DFT results

* Ge atom inserted into amorphous MoN, relaxed from the largest voids, mean over sites: r²SCAN (remark: a learned potential made the glass) Bader charge of Ge at the transition state of the easiest hop 0.37 e, Bader atomic volume of Ge at the saddle point of the lowest-barrier jump 14.5 Å³, magnetic moment of Ge at the easiest hop's saddle 0 μB, d_min(Ge–X), X = any atom, at the lowest-energy-barrier saddle point 2.04 angstrom
* Ge atom inserted into amorphous Ta₃N₅, charge +4, mean over cells: r²SCAN (remark: a learned potential made the glass) Bader charge of Ge in the initial state of the migration 2.14 e, net magnetic moment (spin) before the hop 0.0 μB, distance between Ge and the closest neighboring atom in the initial configuration for migration 1.82 angstrom, strain energy of the amorphous host at the initial state of the hop 5.64 eV
* Ge atom inserted into amorphous Ti₃₈B₂₅N₃₇, relaxed from the largest voids, mean over sites: r²SCAN (remark: a learned potential made the glass) Bader charge of Ge at its equilibrium site 0.11 e, atomic volume of Ge at its relaxed site from Bader analysis 16.6 Å³, magnetic moment of Ge at rest 0 μB, equilibrium distance between Ge and the closest atom 2.01 angstrom
* hexagonal GeO₂, complex of a Ge vacancy defect and P replacing Ge, charge -1: r²SCAN Bader effective charge of an individual Ge atom at a distance of 3.2 Å from the defect center 2.48 e, Bader effective charge of an individual O atom at a distance of 3.4 Å from the defect center -1.42 e, Bader effective charge of an individual Ge atom at a distance of 3.5 Å from the defect center 2.48 e, Bader effective charge of an individual O atom at a distance of 3.6 Å from the defect center -1.30 e, Bader effective charge of an individual O atom at a distance of 3.8 Å from the defect center -1.43 e, Bader effective charge of an individual O atom at a distance of 3.9 Å from the defect center -1.27 e